crystal	symmetry	case	theory	remark	result
monoclinic LaPdCuSn2	P2_1/m	-	AM05	-	average DOS within approximately ±0.2 eV of the Fermi level 0.452 states/eV per atom
tetragonal VCr2Mn3	P4/mmm	Cr-site Mo, 1 of 8 replaced	r2SCAN	-	ΔE_sub 0.08 eV
Ti3Mo2Zn	-	thin film exposing the (101) face, t_film ≈ 9 Å, surface ∥ parent {310}_cubic, outermost Ti → V	PBEsol	-	nearest-neighbor distance averaged over all atoms 2.539 Å; distance between the outermost atomic planes 7.518 Å; substituent–host NN distance in the slab 2.334 Å
VRu3	P63/mmc	(0001) surface, 6.3 Å film	mBEEF	doubtful: it includes the strain energy of another functional's geometry	surface energy per unit area 2.39 J m-2
In5Ga2As7	Cm	Cd substituting for In (site 4 of 5), 1 in 15	PBEsol	-	ΔE_sub 0.74 eV
orthorhombic Ta3Mo	Imma	(001)-oriented surface, 9.2 Å thick film	r2SCAN	-	nearest-neighbor distance averaged over all atoms 2.766 Å; distance between the top and bottom atomic planes of the slab 6.884 Å; closest atom–atom distance 2.737 Å
Ga2Al3P5	I-4m2	S substituting for P (site 1 of 3), 1 in 25	r2SCAN	doubtful	ΔE_sub 0.35 eV
monoclinic LiO2	P2_1/c	neutral O vacancy defect (4-fold site), 24-atom simulation cell, O-rich chemical potentials	LDA	doubtful: it includes the strain energy of another functional's geometry	ΔEf 1.77 eV
NpIr2	Fd-3m	Zr substituting for Np, 1 in 8	PBEsol	-	average DOS within approximately ±0.4 eV of the Fermi level 1.991 states/eV per atom; spin polarization around the Fermi energy 58.70 %; total spin magnetic moment of the cell 22.35 Bohr magnetons; maximum atom-resolved spin moment 3.117 Bohr magnetons
monoclinic ScBiO3	P2_1/c	(001)-oriented surface, 11.3 Å thick film	r2SCAN	-	ionization potential 5.66 eV
monoclinic ordered Cd0.375Hg0.625Se	Pm	Cd-site Bi (site 1 of 3), 1 of 6 replaced	r2SCAN	-	ΔE_sub 1.85 eV
tetragonal TaMo3	P4/mmm	Mo-site W (site 1 of 4), 1 of 24 replaced	r2SCAN	-	average DOS within approximately ±0.4 eV of the Fermi level 0.500 states/eV per atom